| compound | theory | remark | thermochemical threshold at 0 K [eV] |
|---|---|---|---|
| gas-phase dissociative ionization e⁻ + Ni(NMe2)2 → Ni(NMe2) + NMe2⁺ (rearranged) + 2 e⁻ | ωB97M-V//ωB97X-D3(BJ) | not checked against measurements; a ground state's spin is unsure | 8.56 |